Formula	Space group	System	Functional	Remark	Result	experiment
ZnCN2	I-4m2	-	HSE06	-	theoretical smallest direct gap 4.96 eV	-
GaAl2Te3	C2/m	antimony-on-tellurium substitution	the study of a defect (r2SCAN+rVV10, along one configuration coordinate)	-	room-temperature linewidth of the acceptor emission band 0.25 eV; defect electron-phonon coupling strength (Huang-Rhys S) 8.4	-
Ba2Ca3Si2N6	C2/m	-	r2SCAN+U ΔSCF, scaled to measurement	-	estimated E_abs (Ce³⁺, lowest 4f→5d) 1.64 eV	-
Fe2GaV3O12	P-1	-	r2SCAN+U	-	V/N 12.8 Å³/atom	-
ordered Ga0.5Al0.5F3	R-3	-	r²SCAN	-	magnetic moment per atom 0.00 Bohr magnetons per atom	-
Li5Cd2N3	R-3m	-	r²SCAN	-	E_form -0.24 eV per atom	-
lithium fluoride (LiF)	P63/mmc	-	HSE06	-	theoretical band-gap energy 11.51 eV	LiF (Fm-3m): band gap = 13.6 eV (direct, at zone centre)
FeNi4N	Cmmm	-	r²SCAN	the magnetic order is undecided	max. atomic moment 3.29 μ_B; net magnetization 0.00 T; absolute spin polarisation at the Fermi level 0.00 %; energy advantage of parallel spin alignment over the best alternative arrangement -3 meV per magnetic atom	-
SbTe2	P-3m1	-	r2SCAN+D4	-	magnetic moment per atom 0.00 Bohr magnetons per atom	-
Sr3Zn2Ga2As2O5	I4/mmm	-	r²SCAN	-	theoretical density 5.87 g/cm^3; E_coh per atom 4.34 eV per atom; D(E_F) 0.007 per eV per atom	-
holmium oxide fluoride (HoOF)	Pnma	(0 0 1) surface plane	r²SCAN	-	surface formation energy 1.14 J/m2	-
Mn3V2O10	C2/m	-	r2SCAN+rVV10	-	theoretical density 3.51 g/cm^3; energy above the convex hull of competing phases 147 meV atom⁻¹; E_coh per atom 5.44 eV per atom	-
La3GaO6	Cmc21	(1 1 0) surface plane	r²SCAN	on (110), next to La and O	kinetic barrier to dissociative adsorption of H2 gas with the r2SCAN meta-GGA 0.24 eV; activation barrier E_a for H2(ads) dissociation calculated with the r2SCAN functional 0.36 eV; energy of the H2 dissociation transition state with the r2SCAN functional 0.24 eV; r2SCAN dissociative adsorption energy of H2 (adjacent fragments) -0.15 eV	-
Li3SbSe4	Pna21	-	r2SCAN+rVV10	-	theoretical density 3.87 g/cm^3; E_coh per atom 3.16 eV per atom	-
CdIn3GeN5	C2221	(5 1 0) surface plane	r²SCAN	-	surface formation energy 1.58 J/m2	-
AgTa2Re2O12	C2	-	r²SCAN	-	E_form -2.11 eV per atom	-